Computed values

Calculations on an Y-for-Hf substitution paired with a vacant O site in hafnon (HfSiO4) (charge +1, atom: Y with 7 O at 2.15 to 2.37 Å, part of the defect) with r2SCAN ΔSCF (remark: such values missed their lab check, which had only other elements) yield a core-level Y 3d binding-energy shift (relative to Y on Hf's site at charge -1) of 1.04 eV, an initial-state part of the Y 3d shift (relative to Y on Hf's site at charge -1) of 1.08 eV and a final-state (screening) part of the Y 3d shift (relative to Y on Hf's site at charge -1) of -0.04 eV.